Calculated properties

formula, system, functional, remark, "O 1s binding energy shift in the initial-state approximation, relative to the O mean in the pristine film [eV]", change in the atom's initial-state O 1s binding energy on introducing the defect [eV]
low-density non-crystalline InGaZnO4 (mass density 4.75 g/cm³), "O atom (bonded to 3 In and 1 Zn; 2.58 Å from the defect) at an O vacancy (charge +2; the missing O was bonded to 3 In; nearest metals In at 2.2 Å, In at 2.3 Å, In at 2.6 Å, Ga at 3.3 Å and Zn at 3.7 Å)", r2SCAN, "not checked against measurements; a learned potential made the glass; includes a lasting rearrangement of the glass; without the cell's charged background, about 0.2 eV higher per unit of positive charge; with the core hole its sign may differ", 1.29, 0.72